compound	system	functional	min. Cu-Cu bond distance [Å]	longest Cu–Cu bond [Å]	surface–adsorbate Cu–O bond length [Å]
Cu(111) (clean surface)	surface Cu atom (bonded to 9 Cu, and to O of the adsorbate; 0.1 Å above the adsorbate-free surface's top heavy atom) beside intact adsorbed acetylacetone (enol), coverage 1.14 per nm²	r2SCAN+rVV10	2.53	2.56	2.27